First-principles data

The complex formed by carbon on the aluminum site and zirconium on the aluminum site in corundum (aluminium oxide) (charge -1, spin 1/2, about C1 symmetry) was studied in r²SCAN on HSE06 geometries (remark: this charge is never the stable one), where its net spin on all the Al atoms equals 0.02 electrons, its net spin on all the C atoms equals 0.68 electrons, its net spin on all the O atoms equals 0.21 electrons and its net spin on all the Zr atoms equals 0.09 electrons.

Within HSE06 (partly with r²SCAN force constants) + T-matrix and Boltzmann transport, carbon on the oxygen site in rutile stannic oxide (charge -1, 1 unpaired electron, no free-carrier scattering, averaged over directions) (remark: the same calculation in r2SCAN missed its lab check on dopants that give free carriers; the defect's scattering is probably a little low; leaves out scattering by the defect's spin or reorientation) is found to have a threshold defect concentration (lowering the lattice thermal conductivity at 300 K by 10%) of 1.1e+20 cm⁻³.

Within r²SCAN with HSE06 band edges, lithium on the zirconium site in ordered Hf$_{0.5}$Zr$_{0.5}$O$_{2}$ in P2$_{1}$, monoclinic (an ordered alloy, with the pure elements as reservoirs) (remark: not checked against measurements) is found to have a formation energy with Fermi level in mid gap of 6.60 eV and a most stable charge with Fermi level in mid gap of -3 e.

Within DFT-r2SCAN, B in place of Si at the CoSi(001) (B20) / TiN(111) (N-terminated) coincidence interface (one solute atom per 1.15 nm², matched at 6:15 surface cells, rotated by 0°, TiN strained by 1.5% and -2.4%) (remark: this method missed its lab check; an idealized interface, with no sites tried inside the TiN; r2SCAN probably overstates its magnetism; may not be fully relaxed; the host has moments that may be an artifact; the interface was relaxed in a higher electronic state) is found to have a Rice-Wang change in the work of separation per solute atom (negative if embrittling) (solute on the CoSi fracture surface) of 0.59 eV and a change in the work of separation per area (solute on the CoSi fracture surface) of 0.08 J/m².

a Mg adatom on Cu(110) was studied in transition-state theory on r²SCAN+rVV10 (remark: this method missed its lab check on barriers; a lower route may have been missed; the prefactor is assumed, and may be tenfold off), where its rate per path of exchange with a surface atom (25 °C) equals 8.2e+06 s⁻¹, its rate per path of exchange with a surface atom (100 °C) equals 1.1e+08 s⁻¹, its rate per path of exchange with a surface atom (250 °C) equals 1.9e+09 s⁻¹ and its rate per path of exchange with a surface atom (400 °C) equals 9.7e+09 s⁻¹.

Within HSE06 on r²SCAN+rVV10 geometries, polar orthorhombic (Pca21) Hf$_{0.5}$Zr$_{0.5}$O$_{2}$ ((011) film at +3% biaxial strain, one quasi-random Hf16Zr16O64 cell, uniform polarization reversal with the polar and spacer layers swapping roles) (remark: not checked against measurements; may be too low, as this method's own top may lie elsewhere) is found to have a switching barrier of 17.7 meV per formula unit.

hexagonal HfOsP in P$\bar{6}$2m, hexagonal was studied in DFT-PBEsol (remark: not checked against measurements; the lattice has imaginary phonons at 295 K in one or more functionals), where its ballistic conductance per area (across the (0001) plane) equals 0.765 ×10¹⁵ S/m², its ballistic conductance per area (across the (10-10) plane) equals 0.289 ×10¹⁵ S/m², its ballistic conductance per area (across the (11-20) plane) equals 0.286 ×10¹⁵ S/m², its ballistic conductance per area (across the (10-11) plane) equals 0.654 ×10¹⁵ S/m² and its ballistic conductance per area (mean over all planes) equals 0.488 ×10¹⁵ S/m².

The complex formed by indium on the hafnium site and lithium at an interstitial site in monoclinic hafnium dioxide in P2$_{1}$/c, monoclinic (charge 0, atom: Li with 5 O at 1.86 to 2.11 Å, 1 In at 2.36 Å and 1 Hf at 2.62 Å, part of the defect) was studied in PBEsol ΔSCF on r²SCAN geometries (remark: such values missed their lab check, which had only other elements), where its core-level Li 1s binding-energy shift (relative to Li on Hf's site at charge -3) equals 0.86 eV.

an added Bi atom in a-SiN:H (H content 20 at.%) (charge -1, Fermi level at mid-gap, mean over cells' lowest sites) was studied in PBEsol on r²SCAN geometries (remark: not checked against measurements; the glass is a bond-switching model; the guest binds to a flaw of the glass in some cells; this method may prefer other sites), where its solution energy (against bulk Bi) equals 2.10 eV and its solution energy (against a free Bi atom) equals -0.80 eV.

Magnesium on the germanium site in triclinic ordered GeSe$_{0.75}$S$_{0.25}$ in P$\bar{1}$, triclinic (an ordered alloy, on the 2i site with 1 S + 2 Se neighbours at a mean 2.53 Å) was studied in DD-RSH-CAM, where its distance from the Mg atom to its nearest neighbour, S (charge 0) equals 2.46 Å and its displacement of the Mg atom from the lattice site (charge 0) equals 0.16 Å.

Within r²SCAN on HSE06 geometries, magnesium on the silicon site in 3C-silicon carbide (3C polytype, charge +1, spin 3/2, about Td symmetry, nucleus: C with 4 Si at 1.88 to 1.89 Å, 2.92 Å from the atom with the most spin, mean of 12 alike) (remark: in a test radical the isotropic part was over 25% off the all-electron value) is found to have an isotropic ¹³C hyperfine coupling a of 4.27 MHz and an axial ¹³C hyperfine coupling b (A∥ = a + 2b) of 2.08 MHz.

Within r²SCAN+rVV10//rev-vdW-DF2, the reaction Ir(hfac)(CO)2(g) + 7/4 O2(g) → Ir(s) + CF3CHO(g) + 3/2 CF2O(g) + 3/2 CO2(g) + 2 CO(g) (hfac: hexafluoroacetylacetonate) (remark: this method missed its lab check, putting depositions too far uphill) is found to have an electronic reaction energy of -4.91 eV, a reaction free energy with each gas at 1 bar (200 °C) of -7.63 eV, a reaction free energy with each gas at 1 bar (300 °C) of -8.15 eV and a reaction free energy with each gas at 1 bar (400 °C) of -8.67 eV.

Hydrogen on the phosphorus site in cubic boron phosphide (charge +2, H relaxed off the site, no free-carrier scattering) was studied in HSE06 (partly with r²SCAN force constants) + T-matrix and Boltzmann transport (remark: the same calculation in r2SCAN missed its lab check on dopants that give free carriers; from a small supercell, whose images affect the defect strongly), where its lattice thermal conductivity at 300 K (1e17 defects/cm³) equals 532 W/(m K), its lattice thermal conductivity at 300 K (1e18 defects/cm³) equals 503 W/(m K), its lattice thermal conductivity at 300 K (1e19 defects/cm³) equals 358 W/(m K) and its lattice thermal conductivity at 300 K (1e20 defects/cm³) equals 143 W/(m K).

Within DFT-r2SCAN, interstitial B at the Si-terminated CoSi$_{2}$(111) ∥ N-terminated WC-prototype TaN(0001) coincidence interface (one solute atom per 0.86 nm², matched at 7:12 surface cells, rotated by 10.9°, TaN strained by -2.2% and -2.2%) (remark: not checked against measurements; an idealized interface, with no sites tried inside the TaN; it's nearly two separate defects in one place; a lower structure may exist; the clean interface may be only metastable) is found to have a segregation energy from its most stable form, which pushes one Co off its site into an interstice, in bulk CoSi2 (negative if bound) (most stable site) of -1.40 eV.

the first activated complex in the wet oxidation of the Si-Sn bond of SiGeSn cluster SiH$_{2}$(OH)-SnH$_{3}$ by H$_{2}$O$_{2}$ in aqueous solution (3 further explicit waters, etchant at 1 mol/L, multistep oxidation; at this point: Si-O forms and 2 H transfers) was studied in B3LYP-D4/C-PCM, where its Si-Sn distance (bond to the leaving group) equals 2.634 Å, its magnitude of the imaginary frequency equals 535 cm-1, its Si-O distance (forming bond) equals 1.891 Å and its angle between the forming bond and the bond to the leaving group equals 80 degrees.

Within r²SCAN+rVV10, one Zn atom on free-standing monolayer 1H-MoTe2 with one Mo vacancy (remark: this method missed its lab check) is found to have a binding energy (at its deepest site, against the free atom, positive if bound) of 2.38 eV, an energy relative to the free atom (at the transition state for passing through) of -0.17 eV, an energy relative to bulk Zn (at its deepest site) of -0.69 eV, an energy relative to bulk Zn (at the transition state for passing through) of 1.52 eV, an energy relative to an adatom on the pristine sheet (at its deepest site) of -2.17 eV and an energy relative to an adatom on the pristine sheet (at the transition state for passing through) of 0.04 eV.